- vacuum-separated HfO2 (011) slab containing 8 cation planes and constructed from the non-centrosymmetric orthorhombic structure (space group Pca2_1), polar axis along c, N substituted for O on the positive face and F for O on the negative face, 1 of each per 37 Å² cell: LDA on r²SCAN+rVV10 geometries (remark: not checked against measurements; rough, as the bare film leaves this phase) energy change from the bare film (per pair of charges put on the faces, taking up HF and NH3 and giving off H2O, negative if favorable) 1.622 eV
- the gas-phase dissociative electron attachment e⁻ + NHBr → NH⁻ + Br: r²SCAN-D4//ωB97X-D3(BJ) (remark: not checked against measurements) thermochemical threshold Eth(0 K) 1.99 eV
- a-InGaZnO (In:Ga:Zn = 2:1:1), In atom (bonded to 6 O; 2.61 Å from the defect) at interstitial H (charge +1; as a hydroxyl; nearest metals In at 2.6 Å, Ga at 2.6 Å, In at 2.6 Å, Ga at 2.6 Å and In at 2.9 Å): HSE06 on r²SCAN geometries (remark: such values missed their lab check, which had only other elements; a learned potential made the glass; includes a lasting rearrangement of the glass) C_Q (e²qQ/h) of ¹¹⁵In -113 MHz
- amorphous InGaZnO4 (cooled at 270 K/ps), In atom (bonded to 5 O; 3.11 Å from the defect) at interstitial H (charge +1; as a hydroxyl; nearest metals Zn at 2.5 Å, In at 2.8 Å, In at 2.8 Å, Ga at 3.0 Å and In at 3.1 Å): r²SCAN (remark: not checked against measurements; a learned potential made the glass; without the cell's charged background, about 0.2 eV higher per unit of positive charge; with the core hole its sign may differ) initial-state indium 1s core-electron binding energy minus its mean value in the film without defects -0.07 eV, defect-induced initial-state shift in the In 1s binding energy of the same atom 0.04 eV